{"compound": "Pca21-phase HfO2 with aluminum on 6.25% of its cation sites, 1.56% of its O sites vacant to compensate and a further 1.56% vacant without compensation", "system": "fully relaxed (zero stress), one Hf30Al2O62 SQS realization, single ferroelectric domain, Voigt axes 1 ∥ long lattice vector and 3 ∥ P counted from fluorite", "method": "r2SCAN", "remark": "not checked against measurements", "elastic constant C44 [GPa]": 77, "elastic constant C55 [GPa]": 61, "elastic constant C66 [GPa]": 109}